Computed values

amorphous In-Ga-Zn oxide (In:Ga:Zn = 4:1:1), O atom (neighbours Zn at 2.08 Å (which has 4 O), In at 2.09 Å (6 O), In at 2.11 Å (5 O), In at 2.21 Å (6 O)), defect-free, quenched sample 3
functional: HSE06 ΔSCF on r²SCAN geometries
remark: not checked against measurements; a learned potential made the glass
ΔBE(O 1s) relative to the O mean in the defect-free film: 0.15 eV